PBEsol predicts that F6GeKNa in F-43m has a formation enthalpy of -2.74 eV atom⁻¹.
PBEsol gives HfN3Zr2 in P-6m2 a formation enthalpy of -1.90 eV atom⁻¹.
PBE predicts that AlBiInP in R3m (remark: doubtful: it includes the strain energy of another functional's geometry) has a formation enthalpy of -0.01 eV atom⁻¹.
PBEsol gives Al4In2NP5 in Cm a formation enthalpy of -0.40 eV atom⁻¹.